First-principles data

We ran r²SCAN+rVV10 on RuCp2 adsorbed on bare Cu2O(111) (molecular adsorption, coverage 0.81 nm⁻²) and found that its shortest bond from adsorbate C to surface Cu is 2.12 Å, its largest change in C-C bond length on adsorption is 0.044 Å and its largest change in Ru-C bond length on adsorption is 0.017 Å.

We ran scalar-relativistic MP2 on a pair of neutral Fe and Bi atoms in vacuum (lowest-energy state found, zero impact parameter, as a function of c.m. collision energy) (remark: not checked against measurements; lacks spin-orbit coupling, which matters here; less sure, as one determinant describes the pair poorly) and found that its distance of closest approach (at 30 eV) is 1.423 Å.

We ran PBEsol on polar orthorhombic (Pca21) HfO₂ with Er on 6.25% of the cation sites and compensating vacancies on 1.56% of the O sites (single-domain (111) epitaxial film at -2% in-plane biaxial strain, single Hf₃₀Er₂O₆₃ SQS, 1 ∥ long axis, 3 ∥ polarization defined relative to the fluorite phase) (remark: not checked against measurements) and found that its elastic constant C11 is 412 GPa, its elastic constant C22 is 396 GPa, its elastic constant C33 is 388 GPa, its elastic constant C23 is 140 GPa, its elastic constant C13 is 142 GPa and its elastic constant C12 is 177 GPa.

We ran r²SCAN+rVV10 on the reaction Si-O + H2O → Si-OH + H-O of one molecule with one Si-O bond in SiO₂ in non-crystalline form (at a typical Si–O–Si linkage of 126°, breaking bond 1.63 Å, target Si bonded to 4 O, leaving O to 2 Si) (remark: not checked against measurements; a learned potential made the glass) and found that its energy of the molecule beside the bond before it reacts (relative to the free gas and the empty glass) is -0.51 eV.